DFT results

[PBEsol] CsCl-type LiHg (Pm-3m), +0.75% strain applied along the [110] axis: lowest optical phonon at the zone centre (negative if imaginary) = 277.3 cm⁻¹